Calculated properties

| Formula | Symmetry | System | Theory | Remark | net spin moment [μB/atom] |
|---|---|---|---|---|---|
| FeIr$_{4}$Ni$_{2}$Pd | Pm, #6 | - | AM05 | - | 0.44 |
| WFe2AuN | P4/mmm | on the lattice of CrFe2AuN | PBEsol+SOC | - | 0.60 |
| CuGeF$_{6}$ | R-3, #148 | - | r2SCAN meta-GGA | - | 0.12 |
| CoPt$_{2}$Ni$_{5}$ | Cmmm, #65 | - | OFR2 | - | 0.73 |
| CoNi$_{2}$Zn | P4mm, #99 | - | r2SCAN meta-GGA | - | 0.68 |
| Ti$_{2}$Si$_{2}$O$_{7}$ | C2/m, #12 | - | r2SCAN meta-GGA | - | 0.18 |
| ZnFeO$_{2}$ | Pmmm, #47 | - | HSE06 hybrid DFT | - | 0.00 |
| HfZr2CrN4 | C2 | - | DFT (PBEsol) | - | 0.29 |
| Pb$_{2}$FeTaO$_{6}$ | P4/mmm, #123 | - | r2SCAN meta-GGA | not the ground state; doubtful: the k-mesh, or the interpolation on it, may be too coarse | 0.49 |
| Cr$_{4}$AgHgSe$_{8}$ | F-43m, #216 | spins up-up-down-down | DFT (PBEsol) | - | 0.00 |
| CsCrTe$_{2}$ | R3m, #160 | at 1.5 GPa | DFT-LDA | - | 0.75 |
| CoCu$_{3}$Ni$_{4}$ | P4/mmm, #123 | - | DFT (PBEsol) | - | 0.35 |